With r2SCAN, we obtain for an In atom (bonded to 5 O and 1 H; to 6 O without the defect; 2.21 Å from the defect) at an O vacancy holding one H (charge -1; as H on metal; the missing O was bonded to 4 In; nearest metals In at 2.2 Å, In at 2.2 Å, In at 2.2 Å, In at 2.3 Å and In at 3.6 Å) in amorphous 10:1:1 indium-gallium-zinc oxide (remark: such values missed their lab check, which had only other elements; a learned potential made the glass; it may ionize in a larger cell; metals trap two of the electrons, and in HSE06 such forms are almost never as stable as charge +1; the sign means little, as η is near 1) a quadrupole coupling C_Q of ¹¹⁵In of -228 MHz and a field-gradient asymmetry η of 0.96. Calculations on an In atom (bonded to 5 O; 3.50 Å from the defect) at an O vacancy holding two H (charge 0; as two H on metals; the missing O was bonded to 1 In, 1 Ga and 1 Zn; nearest metals Ga at 1.8 Å, Zn at 2.2 Å, In at 2.3 Å, Zn at 2.8 Å and Ga at 3.6 Å) in amorphous InGaZnO4 with r2SCAN (remark: not checked against measurements; a learned potential made the glass; includes a lasting rearrangement of the glass; with the core hole its sign may differ) yield an initial-state In 1s binding-energy shift (relative to its element's mean in the defect-free film) of 0.15 eV and an initial-state In 1s binding-energy shift (relative to the same atom without the defect) of 0.18 eV. With TASK, we obtain for P on In's site near the interface of HfO2 on In-terminated InP(001) (3.6 Å into the InP from interface 1, the upper cation-terminated (001) face of InP against HfO2, at a site bonded to 4 P) (remark: one site in one model; includes a wider rearrangement of the stack; its depth differs with its charge; the same calculation in HSE06 missed its lab check) a transition level above valence band of InP (+2/0) of 1.14 eV. Calculations on the initial complex of GaF3 with AlH(CH3)2 on the gas-phase ligand-exchange pathway to GaHF2 + Al(CH3)2F (singlet) with ωB97X-D3(BJ) yield an entropy at 298 K and 1 bar relative to the separated reactants of -165.3 J/(mol K), a Ga-C distance (additional bond between the two reactants) of 2.01 Å, a Ga-C Mayer bond order (additional bond between the two reactants) of 0.83 and a total Hirshfeld charge on the first reactant's atoms of -0.22 e. Calculations on a Ga atom (bonded to 4 O at 1.83 to 1.89 Å) in amorphous In-Ga-Zn oxide (In:Ga:Zn = 2:1:1) (defect-free, quenched sample 5) with r²SCAN with semicore states (remark: such values missed their lab check; a learned potential made the glass) yield a quadrupole coupling C_Q of ⁷¹Ga of -18.5 MHz. With RPBE//rev-vdW-DF2, we obtain for the reaction MoO((CH3)3CN)* → MoO* + (CH3)3CN* on Mo(111) (remark: this method puts whole depositions too far uphill) a reaction energy (each species adsorbed separately) of 0.73 eV. With ωB97M-V/C-PCM//B3LYP-D4, we obtain for the Si(NH2)2(OH)-N(SiH3)2 + H2O reaction in aqueous solution (Si–N cleavage, silicon nitride cluster model) (3 further explicit waters, in pure water, an alternative to the lowest path found, associative path) (remark: this method missed its lab check; ωB97M-V's Si-N barriers are far below those from measured etch rates) a Gibbs energy barrier at 25 °C (largest rise from the reactants or any minimum reached first) of 65.9 kJ/mol. With r²SCAN-D4//ωB97X-D3(BJ), we obtain for the gas-phase reaction HfCpCl3 + SiF(OH)(OSiH3)2 → Hf(OSiF(OSiH3)2)Cl3 + CpH (second reactant: a molecular model of a silanol beside a fluoride; surface modeled: silica) (remark: not checked against measurements) a reaction enthalpy at 298 K of 3.7 kJ/mol. Calculations on SiH4 on GaN(0001) terminated by a 3:1 mix of OH and H2O on the top Ga atoms (coverage 0.95 per nm², reacted: split into SiOH4 (with OH from the surface, unbound) and H (on Ga), 1 Si-H bond opened) with HSE06-D3//r²SCAN+rVV10 (remark: not checked against measurements; the slab has an unscreened polarization field; the surface is metastable, as it has a lower form; other products may be lower) yield a reactive adsorption energy from the gas (negative if exothermic) of -0.84 eV. With HSE06-D3//r²SCAN+rVV10, we obtain for O2 on the fluorinated anatase TiO2(101) surface, terminal F 5.2 nm⁻², bridging F 5.2 nm⁻² (coverage 0.86 per nm², intact) (remark: not checked against measurements) an adsorption energy (negative if bound) of -0.11 eV. With rev-vdW-DF2, we obtain for CH2CCH on Ir(111) a net Bader charge on the adsorbate of -0.32 e, a work function change on adsorption (one adsorbate per 1.03 nm²) of -0.55 eV and a highest harmonic wavenumber of the adsorbate of 3036 cm-1. Calculations on a free-standing (-111) film of 5 cation layers cut from monoclinic (P21/c) ZrO2 (with 6 H2O taken up on each face per 44 Å² cell) with LDA on r²SCAN+rVV10 geometries (remark: the same calculation in r2SCAN+rVV10 missed its lab check) yield a surface energy (mean of both faces, relative to the crystal and free H2O at 0 K) of -1.5 J/m² and an energy change from the bare film (per H2O taken up, negative if favorable) of -1.293 eV. With r2SCAN, we obtain for interstitial H at the (112)[1-10] symmetric tilt grain boundary in C11b MoSi2 (1.22 solute atoms per nm²) a shortest H-Mo distance of 1.89 Å, a shortest H-Si distance of 2.31 Å, a Bader charge of the H solute of -0.30 e and an expansion normal to the boundary, relative to the clean one of 0.00 Å. With RPBE on rescaled r²SCAN geometries, we obtain for the B-Cl pair (interstitial B and Cl on Cu's site) in Cu [Fm-3m] (108-site supercell, 1.95 Å apart, sharing no host neighbours, B beside 5 Cu) (remark: not checked against measurements; the lone B has another site of nearly the same energy) a binding energy (positive if they attract) of -0.243 eV. Calculations on an O atom (bonded to 4 In; 3.18 Å from the defect) at an O vacancy (charge +2; the missing O was bonded to 4 In; nearest metals In at 2.1 Å, In at 2.2 Å, In at 2.9 Å, In at 3.0 Å and In at 3.9 Å) in non-crystalline In2O3 with HSE06 on r²SCAN geometries (remark: such values missed their lab check; a learned potential made the glass) yield a quadrupole coupling C_Q of ¹⁷O of -3.56 MHz. Calculations on loss of one H atom from adsorbed CHCHCHC to the surface, forming CHCHCC* and H*, on Al-terminated Al3Ti(110) with r²SCAN+rVV10//rev-vdW-DF2 (remark: the same calculation in rev-vdW-DF2 missed its lab check) yield an activation barrier from the adsorbed reactant of 1.03 eV. Calculations on SiH3OC(CH3)(CHC(CH3)(O))/NiSi2(111) (Si-terminated) with detailed balance with unit sticking on optB88-vdW//rev-vdW-DF2 (remark: the same calculation in rev-vdW-DF2 missed its lab check on binding energies; a lower, chelated state may have been missed) yield a log10 of the desorption rate constant in s⁻¹ (200 °C) of -1.0, a log10 of the desorption rate constant in s⁻¹ (300 °C) of 2.5 and a log10 of the desorption rate constant in s⁻¹ (400 °C) of 4.9. Calculations on the reaction Zn(SCH3)2* → Zn vacancy + Zn(SCH3)2(g) at a top Zn atom (originally bonded to 4 F and 1 O) on fluorinated wurtzite ZnO(10-10), with 11.9 F per nm² (1.34 nm² cell) with RPBE//r²SCAN+rVV10 (remark: not checked against measurements; the surface is metastable, as it has a lower form) yield a desorption energy of the etch product of 1.31 eV. With rev-vdW-DF2, we obtain for iPr-dad adsorbed on Ni-terminated δ-Ni2Si(100) (axes b < a < c) (iPr-dad: 1,4-diisopropyl-1,4-diazabutadiene) a shortest bond from adsorbate N to surface Si of 1.88 Å, a shortest bond from adsorbate N to surface Ni of 1.99 Å, a shortest bond from adsorbate C to surface Ni of 2.01 Å, a longest C-C bond length within the adsorbate of 1.53 Å and a longest C-N bond length within the adsorbate of 1.51 Å. With CCSD(T)//PBE0-D3(BJ), we obtain for the gas-phase reaction Ru(chd)(CO)3 → Ru(chd)(CO)2 + CO (chd: 1,3-cyclohexadiene) (remark: the same calculation in ωB97M-V missed its lab check) a reaction enthalpy at 298 K of 161.9 kJ/mol. With HSE06, we obtain for Sn on As's site in In3AlAs4 [P-43m] (an ordered alloy, with the pure elements as reservoirs) (remark: not checked against measurements) a formation energy with Fermi level in mid gap of 2.08 eV, a most stable charge with Fermi level in mid gap of -1 e, a formation energy with Fermi level at valence band top (charge +1) of 1.99 eV, a formation energy with Fermi level at valence band top (charge 0) of 2.09 eV and a formation energy with Fermi level at valence band top (charge -1) of 2.60 eV. With r2SCAN, we obtain for Al segregant at the Ti-terminated Ir(111)/TiN(111) coincidence interface (substituting on the most open Ir site, one solute atom per 1.02 nm², matched at 16:13 surface cells, rotated by 13.9°, TiN strained by 0.8% and 0.8%) (remark: not checked against measurements; an idealized interface, with no sites tried inside the TiN) a segregation energy from a substitutional site in bulk Ir (negative if bound) of 0.77 eV. Calculations on the gas-phase dissociative electron attachment e⁻ + MeCp → C6H6⁻ (SMILES CC1=CC=C[C]1) + H (parent molecule: methylcyclopentadienyl radical) with ωB97M-V//ωB97X-D3(BJ) (remark: not checked against measurements) yield a thermochemical threshold energy at 0 K of 3.27 eV. With B2GP-PLYP-D3(BJ)//ωB97X-D3(BJ), we obtain for gaseous MoCl(NCMe) (name: (acetonitrile)chloromolybdenum) (remark: not checked against measurements; a ground state's spin is unsure; spin-contaminated; an electronic state is unsure) a vertical electron affinity of 0.23 eV. With r²SCAN + transition-state theory with r²SCAN vibrations, we obtain for the Si adatom on Si-terminated CsCl-type RuSi(111) (ideal cut, lowest-energy termination) (remark: this method missed its lab check on pure metals' adatoms; this ideal face wouldn't be stable in equilibrium) a log10 of the defect's own diffusion coefficient in cm²/s at 300 °C of -9.3. Calculations on the aqueous half-reaction [RuO2F2(H2O)] + H2O + 2 e⁻ ⇌ [RuF2(OH)4]²⁻ with PBE0-D3(BJ)/SMD//B3LYP-D4 with no outer waters and a literature proton hydration energy (remark: the same calculation in ωB97M-V/SMD missed its lab check; the method's mean absolute error on like measurements is 0.38 V) yield a standard reduction potential vs SHE of 0.81 V. Calculations on diffusion of the interstitial C in bulk CsCl-type RuAl with RPBE (remark: not checked against measurements) yield a migration barrier of 1.55 eV. With r2SCAN, we obtain for a freestanding 2.39 nm thick membrane with (0001) surface orientation, made of hexagonal molybdenum phosphide [#187] (15 atomic layers, both faces Mo-terminated) a density of states at the Fermi level of 0.485 states/(eV atom). With ωB97X-D3(BJ), we obtain for gaseous LuF (name: lutetium monofluoride) a Hirshfeld charge on the Lu atom of 0.35 e and a Hirshfeld charge on the F atom of -0.35 e. With r²SCAN-D4//ωB97X-D3(BJ), we obtain for the gas-phase dissociative electron attachment e⁻ + V(O)Me → VO + CH3⁻ (remark: not checked against measurements) a thermochemical threshold energy at 0 K of 2.32 eV. Calculations on regular network Al-O bond near the interface of a-SiO2 with an a-Al2O3 overlayer (0.6 Å into the amorphous Al2O3 from interface 1, total charge 0, reaction: Al-O + H2O → Al-OH + H-O) with r²SCAN+rVV10 (remark: one path at one site in one model; the bonds that change differ from those named; an end point may not be fully relaxed; the path dips below its end; not checked against measurements) yield a reaction energy (final less initial state) of 1.00 eV. Calculations on a free pair of neutral beryllium and sodium atoms (lowest electronic state found) with scalar-relativistic r²SCAN yield a highest occupied orbital energy (0.05 Å apart) of -6.77 eV, a highest occupied orbital energy (0.07 Å apart) of -6.15 eV, a highest occupied orbital energy (0.1 Å apart) of -5.77 eV, a highest occupied orbital energy (0.125 Å apart) of -5.88 eV, a highest occupied orbital energy (0.15 Å apart) of -5.70 eV and a highest occupied orbital energy (0.2 Å apart) of -5.51 eV.